Simulation summary

Task: estimate the HSE06 result for Re on Ga's site in wurtzite GaN (P63mc) (charge +2, spin 1, about C3v symmetry, nucleus: Ga with 4 N at 1.92 to 2.04 Å, 3.21 Å from the atom with the most spin, mean of 3 alike) (remark: the isotropic part lacks core polarization).
Answer: principal value of A(⁶⁹Ga) closest to zero 40.0 MHz, middle principal value of A(⁶⁹Ga) by magnitude 40.3 MHz and ⁶⁹Ga A-tensor eigenvalue of largest magnitude 50.9 MHz